DFT results

bare (110) face of GaAs, C atom (bonded to 2 H, C and Al, and to Ga of the surface) of intact adsorbed AlEt3, adsorption density 0.74 nm⁻²
functional: r2SCAN ΔSCF on r2SCAN+rVV10 geometries
remark: not checked against measurements; partly dissociated, with a bond stretched by over 18%
core-level C 1s binding-energy shift (relative to C bonded to 2 H, C and Al in gaseous AlEt3): -0.28 eV
initial-state part of the C 1s shift (relative to C bonded to 2 H, C and Al in gaseous AlEt3): 1.91 eV
final-state (screening) part of the C 1s shift (relative to C bonded to 2 H, C and Al in gaseous AlEt3): -2.19 eV

O vacancy near the interface of SiO2 on the ±c polar faces of 4H-SiC, 3.1 Å into the amorphous SiO2 from interface 1, the Si face, (0001), of 4H-SiC against SiO2, total charge 0, reaction: Si-Si + NH3 → Si-NH2 + H-Si
functional: r2SCAN+rVV10
remark: one path at one site in one model; the bonds that change differ from those named; an end point may not be fully relaxed; the reactants have a lower arrangement; the products have a lower arrangement; not checked against measurements
reaction energy (final less initial state): -0.89 eV

Mo3Al (Pm-3n), Pd dopant on a Mo site (Pd_Mo)
functional: RPBE on r2SCAN geometries
remark: not checked against measurements
solution energy (against bulk Pd and bulk Mo): 0.84 eV

water attack on the SiN_x model cluster SiF3-NHSiH3 in the aqueous phase with rupture of the Si–N bond, pure water, 6 explicit water molecules added, via the associative pathway
functional: ωB97M-V/SMD//B3LYP-D4
remark: this method missed its lab check; rough, as its top isn't a saddle; ωB97M-V's Si-N barriers are far below those from measured etch rates
Gibbs energy barrier at 25 °C (largest rise from the reactants or any minimum reached first): 25.8 kJ/mol
log10 of the Eyring rate per bond in s⁻¹ (25 °C, in pure water): 8.3

α-cristobalite SiO2(101) with 4.9 single silanols per nm², band of the O-H stretch of weakly hydrogen-bonded OH bonded to Hf and Si (mixed with the O-H stretch of hydrogen-bonded OH bonded to Si; one mode per cell) at the reacting site after the step O-HfCl3* + Me2NNH2 → O-HfCl2(NHNMe2)* + HCl (earlier: HfCl4 binds at O-H and loses Cl as HCl), 1.6 nm² cell
functional: r2SCAN+rVV10
remark: not checked against measurements; the product may have lower forms
infrared intensity (per cell, field normal to the surface): 78 km/mol

A-lanthanum oxide, Co dopant on a La site (Co_La), charge -1, spin 3/2, about C3v symmetry, nucleus: O with 5 La at 2.41 to 2.82 Å, 3.55 Å from the atom with the most spin, mean of 3 alike
functional: DFT-HSE06
principal ¹⁷O hyperfine value (smallest in size): 0.08 MHz
principal ¹⁷O hyperfine value (middle in size): 0.10 MHz
principal ¹⁷O hyperfine value (largest in size): -0.92 MHz
core-polarization part of the isotropic ¹⁷O hyperfine coupling: 0.11 MHz

amorphous InGaZnO4 surface with 6.9 OH groups per nm², band of the Si-H stretch of SiH2 bonded to two O (the higher in wavenumber of 2 such; one mode per cell) at the reacting site after the step O-H* + O-SiH2(NHtBu)* → (O)2SiH2* + tBuNH2 (earlier: SiH2(NHtBu)2 binds at O-H and loses NHtBu as tBuNH2), simulation cell of 1.2 nm²
functional: r2SCAN+rVV10
remark: not checked against measurements; one small patch, and a learned potential made the glass; the product may have lower forms
infrared intensity (per cell, field normal to the surface): 110 km/mol

NO adsorbed on Mo(110) already carrying 10.7 CO adsorbates per square nanometre, A = 1.12 nm²
functional: rev-vdW-DF2
net Bader charge on the adsorbate: -1.28 e
work function change on adsorption: 0.15 eV
highest harmonic wavenumber of the adsorbate: 795 cm-1

bare Ru(0001), S atom (bonded to C, and to Ru of the surface) of intact adsorbed COS, coverage 0.99 per nm²
functional: r2SCAN+rVV10
remark: at best metastable, as a reacted form is lower
bond length S-C: 1.59 Å
bond length S-Ru (to the surface): 2.41 Å
height above the adsorbate-free surface's top heavy atom: 2.4 Å

reaction AlCpCl2* → AlCl2* + (Cp)* on Al-terminated D023-ZrAl3(110)
functional: harmonic transition-state theory on RPBE//rev-vdW-DF2
log10 of the forward rate constant in s⁻¹ (200 °C): 9.9
log10 of the forward rate constant in s⁻¹ (300 °C): 10.4
log10 of the forward rate constant in s⁻¹ (400 °C): 10.8
log10 of the backward rate constant in s⁻¹ (300 °C, per site at unit coverages): 8.9
log10 of the reaction probability per collision from the gas (300 °C): 0.0

Mg/Si co-doped rocksalt Al0.75Sc0.25N with 8.33% Mg and 8.33% Si on the cation sites, no applied stress, one SQS realization with cell contents Al28Sc12Si4Mg4N48
functional: r2SCAN+rVV10
mean Bader charge of Al: 2.53 e
mean Bader charge of Sc: 1.89 e
mean Bader charge of Mg: 1.71 e
mean Bader charge of Si: 3.08 e
mean Bader charge of N: -2.35 e

conversion of the ring species cyclo[C(CH3)(O)CHCHCHCH]* to cyclo[C(CH3)(O)CHCCHCH]* with release of H* onto Rh(100)
functional: harmonic transition-state theory on rev-vdW-DF2
remark: this method missed its lab check on barriers
log10 of the forward rate constant in s⁻¹ (200 °C): 5.4
log10 of the forward rate constant in s⁻¹ (300 °C): 6.8
log10 of the forward rate constant in s⁻¹ (400 °C): 7.8
log10 of the backward rate constant in s⁻¹ (300 °C, per site at unit coverages): 9.1

AlN(10-10) (bare), band of the torsion of CH3 bonded to N (mixed with the motion of the slab's own bonds; 5 modes per cell) at the reacting site after the step Hf(NMe2)4 → Hf(NMe2)3* + NMe2*, simulation cell of 0.9 nm²
functional: rev-vdW-DF2
remark: the product may have lower forms; less sure, as it couples to atoms that were held
harmonic wavenumber (intensity-weighted mean): 320 cm-1

VC (Fm-3m), in tension along [100], other stresses relaxed
functional: DFT-r2SCAN
remark: past the first instability in r2SCAN
true tensile stress (at 20% tensile strain): 39.1 GPa
true tensile stress (at 22.5% tensile strain): 38.0 GPa

the reaction SiH2I2* → SiHI2* + H* on Si-terminated MnP-type RhSi(011) (axes b < a < c) precovered with 8.2 I per nm², 1.58 nm² cell
functional: r2SCAN+rVV10//rev-vdW-DF2
remark: not checked against measurements; the layer rearranges into a higher form than its reference, and a lower one may exist
reaction energy (each species adsorbed separately): 1.41 eV

initially bare Al(110), then modified (added F: 8.9 per nm²), recoil ejection of F from the surface, kick along the outward normal to the F atom, which has 1 F-Al bond to the surface and is outermost, 0.90 nm² cell at 0 K, one trajectory after a recoil of 8.492 eV
functional: r2SCAN molecular dynamics
kinetic energy of the F along the normal (at 6.02 fs): 6.77 eV
kinetic energy of the F along the normal (at 13.06 fs): 4.54 eV
kinetic energy of the F along the normal (at 20.13 fs): 3.05 eV
kinetic energy of the F along the normal (at 30.59 fs): 1.90 eV
kinetic energy of the F along the normal (at 43.24 fs): 1.32 eV
kinetic energy of the F along the normal (at 57.59 fs): 1.08 eV

clean amorphous Al2O3 surface, one impact of a neutral 25 eV Ar atom, normally incident, aimed 0.79 Å from O at depth 0.6 Å and 0.88 Å from Al at depth 1.2 Å, substrate temperature 0 K, depths relative to the highest substrate atom, negative above it
functional: r2SCAN molecular dynamics
remark: one trajectory, not a mean; a learned potential made the glass
kinetic energy of the slab (at 209 fs): 7.80 eV

O vacancy with added NH near the interface of monoclinic HfO2(001) on amorphous SiO2, d = 0.7 Å from interface 1 into m-HfO2
functional: DFT-r2SCAN
remark: one site in one model; the passivant doesn't stay bonded at the defect; the defect moves or rebonds away from this site; the same calculation in HSE06 missed its lab check
transition level above valence band of monoclinic HfO2 (+4/+3): 0.37 eV

Ga2O3 with an amorphous structure, O atom (bonded to 3 Ga; 2.74 Å from the defect) (the lower in coupling of 2 such) at interstitial H (charge -1; as H on metal; nearest metals Ga at 1.6 Å, Ga at 1.8 Å, Ga at 2.8 Å, Ga at 2.8 Å and Ga at 3.0 Å)
functional: DFT-r2SCAN
remark: such values missed their lab check; a learned potential made the glass; usually not the lowest form at this charge; includes a lasting rearrangement of the glass
quadrupole coupling C_Q of ¹⁷O: 4.82 MHz
field-gradient asymmetry η: 0.75

the reaction SiH2Cl2* → SiHCl2* + H* on Si-terminated NiSi2(111) precovered with 15.6 Si per nm², 1.15 nm² cell
functional: RPBE//rev-vdW-DF2
remark: the reactant is unbound in this method, so this means little
activation barrier from the adsorbed reactant: 0.96 eV

amorphous InGaO_x (In/Ga = 1/5), O atom (bonded to 2 In and 1 Ga; 2.96 Å from the defect) at an O vacancy holding one H (charge -1; as H on metal; the missing O was bonded to 1 In and 2 Ga; nearest metals Ga at 1.3 Å, Ga at 2.0 Å, In at 2.2 Å, Ga at 3.5 Å and Ga at 3.6 Å)
functional: DFT-r2SCAN
remark: not checked against measurements; a learned potential made the glass; metals trap two of the electrons, and in HSE06 such forms are almost never as stable as charge +1; without the cell's charged background, about 0.2 eV higher per unit of positive charge; with the core hole its sign may differ
initial-state O 1s binding-energy shift (relative to its element's mean in the defect-free film): -0.53 eV
initial-state O 1s binding-energy shift (relative to the same atom without the defect): -0.12 eV

H3O⁺-mediated Si–O bond hydrolysis in SiF3–OSiH3 (SiO2 cluster model) in aqueous solution, 1 extra explicit H2O, 1 M etchant, associative mechanism
functional: ωB97M-V/SMD//B3LYP-D4
remark: this method missed its lab check; the change with temperature is unreliable; with so few waters the barrier may be far off
Gibbs energy barrier at 80 °C (largest rise from the reactants or any minimum reached first): 115.7 kJ/mol
log10 of the Eyring rate per bond in s⁻¹ (80 °C, 1 mol/L of etchant): -4.2
Gibbs energy barrier at 160 °C (largest rise from the reactants or any minimum reached first): 130.1 kJ/mol
log10 of the Eyring rate per bond in s⁻¹ (160 °C, 1 mol/L of etchant): -2.7

Si2N2O (Cmc21), Cr on Si's site, charge -2, spin 2, about C1 symmetry, nucleus: Cr with 1 O at 1.90 Å and 3 N at 1.97 to 2.10 Å, part of the defect and with the most spin
functional: r2SCAN on HSE06 geometries
remark: transition-metal guests' couplings missed their lab check; the orbital term is left out, and may be large; in a test radical the isotropic part was over 25% off the all-electron value
isotropic ⁵³Cr hyperfine coupling a: 18.4 MHz
axial ⁵³Cr hyperfine coupling b (A∥ = a + 2b): -4.85 MHz

O-vacancy defect with NH added, near the a-HfO2/a-InGa3Zn2O8 heterointerface, d_int = 0.2 Å (in a-HfO2, from interface #1)
functional: DFT-HSE06
remark: one site in one model; includes a wider rearrangement of the stack; a lower structure may be missing; the passivant doesn't stay bonded at the defect; not checked against measurements
passivation reaction energy (negative if exothermic) exchanging atoms with N2 molecules and H2 molecules (Fermi level at mid-gap of amorphous InGa3Zn2O8): -1.91 eV
passivation reaction energy (negative if exothermic) from NH3, releasing H2 (Fermi level at mid-gap of amorphous InGa3Zn2O8): -0.80 eV

zinc-blende GaP (F-43m), Si on Ga's site next to a vacancy of P, charge +1, spin 1/2, about Cs symmetry, nucleus: P with 4 Ga at 2.35 to 2.38 Å, 5.89 Å from the atom with the most spin, mean of 2 alike
functional: PBEsol on HSE06 geometries
remark: this charge is never the stable one
net spin on the atom (in its Voronoi cell): 0.041 electrons

reaction Hf(CH3O)(MeCp)(CH3)* → Hf(MeCp)(CH3)* + CH3O* on Hf/N-terminated HfN(100)
functional: harmonic transition-state theory on RPBE//rev-vdW-DF2
log10 of the forward rate constant in s⁻¹ (200 °C): 1.3
log10 of the forward rate constant in s⁻¹ (300 °C): 3.3
log10 of the forward rate constant in s⁻¹ (400 °C): 4.7
log10 of the backward rate constant in s⁻¹ (300 °C, per site at unit coverages): 2.8

Ni(acac)2 adsorbed on Al-terminated NiAl(100), acac: acetylacetonate
functional: detailed balance with unit sticking on rev-vdW-DF2
remark: this method missed its lab check on binding energies
log10 of the desorption rate constant in s⁻¹ (200 °C): -50.5
log10 of the desorption rate constant in s⁻¹ (300 °C): -38.0
log10 of the desorption rate constant in s⁻¹ (400 °C): -29.2

zinc oxide (P63mc), WZ, [10-10] compression, other σ_ij = 0
functional: DFT-r2SCAN
remark: not checked against measurements
ideal compressive strength (first peak of the true stress): 11.2 GPa
engineering compressive strain at the peak stress: 14 %
ratio of the ideal strength to the Young's modulus: 0.093

zinc selenide, Ag interstitial defect (Ag_i)
functional: DD-RSH-CAM
distance from the Ag atom to its nearest neighbour, Zn (charge +1): 2.65 Å

amorphous InZnO_x (In/Zn = 1/2), 48 Zn atoms, quenched structure 4, no defects
functional: DFT-r2SCAN
remark: not checked against measurements; a learned potential made the glass
standard deviation over atoms of the initial-state Zn 1s shift: 0.26 eV
lowest initial-state Zn 1s binding-energy shift (relative to their mean): -0.56 eV
highest initial-state Zn 1s binding-energy shift (relative to their mean): 0.76 eV

reaction TiCl4(g) + 5/2 SiH3N(CH3)2(g) → TiSi2(s) + 5/2 CH3NCH2(g) + 1/2 SiCl2(g) + 7/2 H2(g) + 3 HCl(g)
functional: ωB97M-V with measured sublimation enthalpies and rev-vdW-DF2's formation energy of the solid
remark: this method missed its lab check
reaction enthalpy at 298 K: 5.15 eV

the gas-phase abstraction Ni(tmeda)Cl2 + OH → Ni(CH3N(CH2)CH2CH2N(CH3)CH3)Cl2 + H2O, tmeda: tetramethylethylenediamine
functional: ωB97X-D3(BJ)
remark: spin-contaminated
reaction entropy at 298 K and 1 bar: 5.6 J/(mol K)
zero-point contribution to the reaction enthalpy: 0.5 kJ/mol